rhombohedral Ba2Au6ZnGa intermetallic (R-3m, no. 166), (11-20) face, 10.3 Å thick
functional: DFT (r2SCAN)
average nearest-neighbor distance ⟨dNN⟩: 2.701 Å
height difference between the highest and lowest nuclei in the film: 9.549 Å
min. internuclear distance: 2.506 Å

trigonal magnesium beryllium phosphide MgBe2P2 (11-20) surface (P-3m1, no. 164), 9.1 Å thick
functional: hybrid DFT (HSE06)
calculated lowest direct bandgap: 1.832 eV